Computed values

According to optB88-vdW//rev-vdW-DF2, Ru(dmbd) adsorbed on Ru/Si-terminated CsCl-type RuSi(110) precovered with 14.4 Si per nm² (0.97 nm² cell, dmbd: 2,3-dimethylbutadiene) (remark: the same calculation in rev-vdW-DF2 missed its lab check on clean surfaces) has a formation energy relative to Ru(s), CH₄(g) and H₂(g) of 3.68 eV and a ΔΔE_ads vs. clean surface (positive = weaker binding) of -1.24 eV. At the RPBE//rev-vdW-DF2 level, COOH adsorbed on N(CH₃)₂-precovered Mo(110) with 2.7 N(CH₃)₂ per nm² (lateral cell area: 1.12 nm²) (remark: the same calculation in rev-vdW-DF2 missed its lab check on clean surfaces) shows a formation energy E_f with respect to gaseous H₂O, CH₄ and H₂ of 1.47 eV and a ΔΔE_ads vs. clean surface (positive = weaker binding) of -0.07 eV. At the DFT (r2SCAN) level, O_i near the a-HfO₂/a-Al₂O₃ interface (on the amorphous Al₂O₃ side of interface 1 at 1.7 Å, 2 Al + 1 Hf neighbours in the +2 state and 3 Al in the -2 state, Fermi level at the valence-band maximum of amorphous HfO₂, isolated O₂ molecules as reservoir) (remark: one site in one model; its depth differs with its charge; not checked against measurements) shows an E^f (q = -1) of 2.22 eV. According to HISS, In_i near the a-HfO₂/a-InGaZn₄O₇ interface (2.7 Å into the amorphous HfO2 from interface 1, bonded to 5 O at charge +3, bonded to 2 Hf + 3 O at charge +1, Fermi level at the VBM of amorphous InGaZn4O7, against tetragonal In) (remark: one site in one model; not converged with the cell's size; a hybrid's energy for a metal is a doubtful reference; not checked against measurements) has an E^f (q = +3) of -10.45 eV and an E^f (q = +2) of -4.98 eV. According to rev-vdW-DF2, H adatom on Co/Si-terminated CoSi(100) with 3.4 CO per nm² preadsorbed (lateral cell area: 1.17 nm²) (remark: this method missed its lab check on clean surfaces) has a formation energy relative to H₂(g) of -0.22 eV and a ΔΔE_ads vs. clean surface (positive = weaker binding) of 0.01 eV. At the rev-vdW-DF2 level, Al(CH₃)₃F* on Pt(111) (remark: this method missed its lab check; a bond is so stretched that an adsorbate may be little more than its pieces) shows a formation energy taking Al(s), CH₄(g), HF(g) and H₂(g) as the reference states of -1.63 eV. According to rev-vdW-DF2, CH2 adsorbed on Si-terminated MnP-type RhSi(011) (axes b < a < c) precovered with 15.2 Si per nm² (1.58 nm² cell) (remark: this method missed its lab check on clean surfaces; an adsorbed state may be short-lived) has a formation energy (reference species: CH₄(g), H₂(g)) of 0.15 eV and a ΔΔE_ads vs. clean surface (positive = weaker binding) of -0.76 eV. At the optB88-vdW//rev-vdW-DF2 level, Al(CH3CH(CH2)CH3)(EtCp) adsorbed on Al/Ru-terminated RuAl(110) (remark: the same calculation in rev-vdW-DF2 missed its lab check; an adsorbate's ring lies on the surface, and has nearly left its metal; some starts fell apart, so it may be short-lived) shows a formation energy relative to Al(s), CH₄(g) and H₂(g) of 6.38 eV. At the DFT (r2SCAN) level, a missing O atom near the interface of noncrystalline SiO₂ with the β-Ga₂O₃(2̄01) surface (0.9 Å into the β-Ga2O3 from interface 2, at a site bonded to 3 Ga, Fermi level at the VBM of β-Ga2O3, against O2 molecules) (remark: one site in one model; not checked against measurements) shows an E^f (q = +1) of 3.23 eV and an E^f (q = 0) of 4.29 eV. According to optB88-vdW//rev-vdW-DF2, SiCl adsorbed on a silicon-terminated Mo₃Si(110) slab precovered with 8.9 carbon atoms per nm² (lateral cell area: 1.35 nm²) (remark: the same calculation in rev-vdW-DF2 missed its lab check on clean surfaces; the surface itself rearranges; the layer rearranges into a higher form than its reference, and a lower one may exist; may include a further rebuilding of the surface) has a formation energy E_f with respect to gaseous SiH₄, HCl and H₂ of -0.80 eV. At the r²SCAN+rVV10//rev-vdW-DF2 level, AlCl₄ on Al-terminated D0₂₃-ZrAl₃(110) (remark: the same calculation in rev-vdW-DF2 missed its lab check) shows a formation energy relative to Al(s), HCl(g) and H₂(g) of -6.88 eV. According to HISS, H_i close to the Si(001)–HfSiO₄ boundary (0.2 Å into the amorphous HfSiO4 from interface 2, the lower (001) face of Si against HfSiO4, bonded to 2 Si at charge +1, bonded to 1 Si at charge -1, Fermi level at the VBM of Si, against H2 molecules) (remark: one site in one model; not checked against measurements) has an E^f (q = +1) of -0.07 eV, an E^f (q = 0) of 0.53 eV and an E^f (q = -1) of 1.59 eV.